Q: What does r²SCAN+rVV10 give for the reaction Si-C + H2S → Si-SH + H-C of one molecule with one Si-C bond in a-SiCN:H with 39 at.% H (modeled as Si₃₆N₂₂C₂₈H₅₄) (TS for breaking one 1.92 Å Si-C bond singled out for low TS energy, attacked Si center bearing 2 N and 2 C, outgoing C attached to 1 H and 3 Si with its other bonds 93°, 102° and 146° from the one that breaks) (remark: the glass is a bond-switching model; a higher saddle may lie on the way)?
A: The Bader atomic charge Q of the attacked silicon centre is 2.79 e, the partial charge (Bader) on the leaving C is -1.74 e, the Bader effective charge of the S atom originating from the molecule is -0.55 e and the q_Bader(transferred H) is 0.20 e.

Task: estimate the r²SCAN+rVV10 result for the reaction Si-C + H2O → Si-OH + H-C of one molecule with one Si-C bond in a-SiBCN (8 at.% H, Si₂₈B₂₄N₅₄C₈H₁₀ supercell) (at one 2.01 Å bond picked as typical, with the attacked Si bonded to 2 N and 2 C, and the leaving C to 4 Si at angles of 91°, 115° and 117° to the bond, in the product) (remark: the glass is a bond-switching model; other bonds change too).
Answer: Bader atomic charge Q of the attacked silicon centre 3.01 e, partial charge (Bader) on the leaving C -1.96 e, Bader effective charge of the O atom originating from the molecule -1.59 e and q_Bader(transferred H) 0.03 e

Task: estimate the r²SCAN+rVV10 result for the reaction Si-O + H2O → Si-OH + H-O of one molecule with one Si-O bond in normal-density SiO₂ continuous random network generated by bond switching (precursor state, intact molecule beside a representative 1.61 Å bond in a 166° Si–O–Si bridge, target Si bound to 4 O, departing O to 2 Si) (remark: the glass is a bond-switching model).
Answer: Bader atomic charge Q of the attacked silicon centre 3.28 e, partial charge (Bader) on the leaving O -1.64 e, Bader effective charge of the O atom originating from the molecule -1.23 e and q_Bader(transferred H) 0.63 e

Q: What does r²SCAN+rVV10 give for the reaction Si-O + NH3 → Si-NH2 + H-O of one molecule with one Si-O bond in a-SiOC (9 at.% C, H-free, Si₄₂C₁₀O₆₄ supercell) (at a representative 1.61 Å Si–O bond, attacked Si coordinated by 4 O, leaving O by 2 Si, Si–O–Si angle 122°, before adsorption of the molecule) (remark: the glass is a bond-switching model)?
A: The Bader atomic charge Q of the attacked silicon centre is 3.24 e and the partial charge (Bader) on the leaving O is -1.62 e.

Q: What does r²SCAN+rVV10 give for the reaction Si-N + H2O → Si-OH + H-N of one molecule with one Si-N bond in amorphous SiOCN with 11% H (modelled as Si40O40N18C10H14) (at one 1.75 Å bond picked for a low product, with the attacked Si bonded to 2 O and 2 N, and the leaving N to 3 Si at angles of 125° and 126° to the bond, before the molecule comes) (remark: the glass is a bond-switching model)?
A: The Bader atomic charge Q of the attacked silicon centre is 3.18 e and the partial charge (Bader) on the leaving N is -2.29 e.

Q: What does r²SCAN+rVV10 give for the reaction Si-N + H2O → Si-OH + H-N of one molecule with one Si-N bond in Si₄₄N₆₂H₂₆ model of a-SiN:H with 20% hydrogen content (at one 1.74 Å bond picked for a low transition state, with the attacked Si bonded to 4 N, and the leaving N to 1 H and 2 Si at angles of 115° and 124° to the bond, before the molecule comes) (remark: the glass is a bond-switching model)?
A: The Bader atomic charge Q of the attacked silicon centre is 3.06 e and the partial charge (Bader) on the leaving N is -1.96 e.

Q: What does r²SCAN+rVV10 give for the reaction Si-O + H2 → Si-H + H-O of one molecule with one Si-O bond in organosilicate glass (SiCOH) with CH2 as a quarter of its bridges (modelled as Si32C16O48H32) (at one 1.62 Å bond picked for a low product, with the attacked Si bonded to 4 O, and the leaving O to 2 Si at an angle of 162° to the bond, at the transition state) (remark: the glass is a bond-switching model)?
A: The Bader atomic charge Q of the attacked silicon centre is 3.21 e, the partial charge (Bader) on the leaving O is -1.53 e, the partial charge (Bader) on the attacking H of the molecule is -0.58 e and the q_Bader(transferred H) is 0.54 e.

Task: estimate the r²SCAN+rVV10 result for the reaction Si-O + NH3 → Si-NH2 + H-O of one molecule with one Si-O bond in amorphous-phase MgSiO₃ (at one 1.62 Å bond picked as typical, with the attacked Si bonded to 4 O, and the leaving O to 1 Si and 3 Mg at angles of 80°, 128° and 139° to the bond, before the molecule comes) (remark: a learned potential made the glass).
Answer: Bader atomic charge Q of the attacked silicon centre 3.22 e and partial charge (Bader) on the leaving O -1.64 e

Task: estimate the r²SCAN+rVV10 result for the reaction Si-O + H2O → Si-OH + H-O of one molecule with one Si-O bond in amorphous-phase Zn₂SiO₄ (at one 1.66 Å bond picked as typical, with the attacked Si bonded to 4 O, and the leaving O to 2 Si and 1 Zn at angles of 120° and 121° to the bond, at the transition state) (remark: a learned potential made the glass; other bonds change too; the highest of 2 saddles).
Answer: Bader atomic charge Q of the attacked silicon centre 3.22 e, partial charge (Bader) on the leaving O -1.51 e, Bader effective charge of the O atom originating from the molecule -1.47 e and q_Bader(transferred H) 0.65 e

Q: What does r²SCAN+rVV10 give for the reaction Si-H + HCl → Si-Cl + H2 of one molecule with one Si-H bond in a-SiC:H (42 at.% H, Si₄₀C₄₄H₆₀) (at one 1.51 Å bond picked as typical, with the attacked Si bonded to 1 H and 3 C, and the leaving H to 1 Si, before the molecule comes) (remark: the glass is a bond-switching model)?
A: The Bader atomic charge Q of the attacked silicon centre is 2.76 e and the partial charge (Bader) on the leaving H is -0.67 e.

Q: What does r²SCAN+rVV10 give for the reaction Si-O + H2 → Si-H + H-O of one molecule with one Si-O bond in FSG (SiOF) with 7 at.% F (modeled as Si₃₆F₈O₆₈) (at one 1.62 Å bond picked for a low transition state, with the attacked Si bonded to 1 F and 3 O, and the leaving O to 2 Si at an angle of 122° to the bond, with the molecule beside it, before it reacts) (remark: the glass is a bond-switching model)?
A: The Bader atomic charge Q of the attacked silicon centre is 3.27 e, the partial charge (Bader) on the leaving O is -1.62 e, the partial charge (Bader) on the attacking H of the molecule is 0.01 e and the q_Bader(transferred H) is 0.00 e.

Task: estimate the r²SCAN+rVV10 result for the reaction Si-O + H2 → Si-H + H-O of one molecule with one Si-O bond in amorphous-phase HfSiO₄ (at a representative 1.62 Å Si–O bond, attacked Si coordinated by 4 O, leaving O by 2 Si, Si–O–Si angle 133°, before adsorption of the molecule) (remark: a learned potential made the glass).
Answer: Bader atomic charge Q of the attacked silicon centre 3.25 e and partial charge (Bader) on the leaving O -1.62 e

Task: estimate the r²SCAN+rVV10 result for the reaction Si-O + H2O → Si-OH + H-O of one molecule with one Si-O bond in amorphous-phase Y₂Si₂O₇ (at one 1.62 Å bond picked as typical, with the attacked Si bonded to 4 O, and the leaving O to 1 Si and 2 Y at angles of 96° and 122° to the bond, before the molecule comes) (remark: a learned potential made the glass).
Answer: Bader atomic charge Q of the attacked silicon centre 3.21 e and partial charge (Bader) on the leaving O -1.56 e

Q: What does r²SCAN+rVV10 give for the reaction Si-O + HBr → Si-Br + H-O of one molecule with one Si-O bond in porous OSG (SiCOH) with CH3/Si = 2/3 (Si₂₇C₁₈O₄₅H₅₄ cell) (TS, one site selected for a low TS, site geometry: d(Si–O) = 1.64 Å, ∠Si–O–Si = 128°, neighbors: 3 O + 1 C (attacked Si), 2 Si (leaving O)) (remark: the glass is a bond-switching model)?
A: The Bader atomic charge Q of the attacked silicon centre is 2.98 e, the partial charge (Bader) on the leaving O is -1.55 e, the Bader effective charge of the Br atom originating from the molecule is -0.66 e and the q_Bader(transferred H) is 0.66 e.

Task: estimate the r²SCAN+rVV10 result for the reaction Si-O + NH3 → Si-NH2 + H-O of one molecule with one Si-O bond in amorphous-phase Si₂N₂O (at one 1.61 Å bond picked as typical, with the attacked Si bonded to 3 O and 1 N, and the leaving O to 2 Si at an angle of 122° to the bond, before the molecule comes) (remark: a learned potential made the glass).
Answer: Bader atomic charge Q of the attacked silicon centre 3.23 e and partial charge (Bader) on the leaving O -1.64 e

Task: estimate the r²SCAN+rVV10 result for the reaction Si-H + H2O → Si-OH + H2 of one molecule with one Si-H bond in a-SiCN:H with 21 at.% H (modeled as Si₄₆N₃₂C₂₆H₂₈) (at one 1.48 Å bond picked as typical, with the attacked Si bonded to 1 H, 1 N and 2 C, and the leaving H to 1 Si, before the molecule comes) (remark: the glass is a bond-switching model).
Answer: Bader atomic charge Q of the attacked silicon centre 2.78 e and partial charge (Bader) on the leaving H -0.66 e

Task: estimate the r²SCAN+rVV10 result for the reaction Si-O + H2O → Si-OH + H-O of one molecule with one Si-O bond in Si₃₂P₄O₇₄ supercell representing PSG with Si/P = 8 (pre-reaction complex at one 1.62 Å bond chosen for a low-energy transition state, attacked Si bonded to 4 O, leaving O bonded to 2 Si, Si–O–Si angle 132°) (remark: the glass is a bond-switching model).
Answer: Bader atomic charge Q of the attacked silicon centre 3.27 e, partial charge (Bader) on the leaving O -1.63 e, Bader effective charge of the O atom originating from the molecule -1.36 e and q_Bader(transferred H) 0.67 e

Q: What does r²SCAN+rVV10 give for the reaction Si-N + NH3 → Si-NH2 + H-N of one molecule with one Si-N bond in silicon-rich a-SiN:H ([H] = 13 at.%, cell composition Si₅₂N₅₆H₁₆) (at one 1.78 Å bond picked for a low transition state, with the attacked Si bonded to 3 N and 1 Si, and the leaving N to 3 Si at angles of 103° and 113° to the bond, at the transition state) (remark: the glass is a bond-switching model)?
A: The Bader atomic charge Q of the attacked silicon centre is 2.47 e, the partial charge (Bader) on the leaving N is -2.14 e, the Bader effective charge of the N atom originating from the molecule is -1.53 e and the q_Bader(transferred H) is 0.52 e.

Task: estimate the r²SCAN+rVV10 result for the reaction Si-O + H2O → Si-OH + H-O of one molecule with one Si-O bond in amorphous-phase Si₄O₅N₂ (at one 1.64 Å bond picked for a low transition state, with the attacked Si bonded to 3 O and 1 N, and the leaving O to 2 Si at an angle of 94° to the bond, before the molecule comes) (remark: a learned potential made the glass).
Answer: Bader atomic charge Q of the attacked silicon centre 3.21 e and partial charge (Bader) on the leaving O -1.61 e

Task: estimate the r²SCAN+rVV10 result for the reaction Si-O + HF → Si-F + H-O of one molecule with one Si-O bond in BSG dielectric containing four boron atoms per 15 silicon atoms (represented by Si₃₀B₈O₇₂) (at a representative 1.63 Å Si–O bond, attacked Si coordinated by 4 O, leaving O by 2 Si, Si–O–Si angle 126°, before adsorption of the molecule) (remark: the glass is a bond-switching model).
Answer: Bader atomic charge Q of the attacked silicon centre 3.26 e and partial charge (Bader) on the leaving O -1.63 e

Q: What does r²SCAN+rVV10 give for the reaction Si-CH3 + H2 → Si-H + CH4 of one molecule with one Si-CH3 bond in carbon-doped oxide (SiCOH) with one CH3 for every three Si (amorphous Si₃₀C₁₀O₅₅H₃₀ model) (in the product state for a single 1.84 Å bond selected for its low transition-state energy, attacked Si coordinated by 3 O and 1 C, leaving C by 3 H and 1 Si at 109°, 110° and 115° to that bond) (remark: the glass is a bond-switching model)?
A: The Bader atomic charge Q of the attacked silicon centre is 3.12 e and the partial charge (Bader) on the attacking H of the molecule is -0.66 e.

Task: estimate the r²SCAN+rVV10 result for the reaction Si-O + H2O → Si-OH + H-O of one molecule with one Si-O bond in amorphous-phase Al₂SiO₅ (at one 1.61 Å bond picked for a low product, with the attacked Si bonded to 4 O, and the leaving O to 1 Si and 1 Al at an angle of 113° to the bond, in the product) (remark: a learned potential made the glass; other bonds change too).
Answer: Bader atomic charge Q of the attacked silicon centre 3.23 e, partial charge (Bader) on the leaving O -1.42 e, Bader effective charge of the O atom originating from the molecule -1.52 e and q_Bader(transferred H) 0.64 e

Task: estimate the r²SCAN+rVV10 result for the reaction Si-OH + HF → Si-F + H2O of one molecule with one Si-OH bond in SiO₂ (amorphous, Si:OH = 6:1, model formula Si₃₆O₇₅H₆) (at one 1.62 Å bond picked for a low transition state, with the attacked Si bonded to 4 O, and the leaving O to 1 H and 1 Si at an angle of 122° to the bond, in the product) (remark: the glass is a bond-switching model).
Answer: Bader atomic charge Q of the attacked silicon centre 3.28 e and Bader effective charge of the F atom originating from the molecule -0.85 e

Task: estimate the r²SCAN+rVV10 result for the reaction Si-Si + HF → Si-F + H-Si of one molecule with one Si-Si bond in amorphous SiO_x (x = 1.75) in a supercell of composition Si₄₀O₇₀ (at one 2.37 Å bond picked for a low transition state, with the attacked Si bonded to 3 O and 1 Si, and the leaving Si to 3 O and 1 Si at angles of 107°, 110° and 112° to the bond, before the molecule comes) (remark: the glass is a bond-switching model).
Answer: Bader atomic charge Q of the attacked silicon centre 2.45 e and partial charge (Bader) on the leaving Si 2.54 e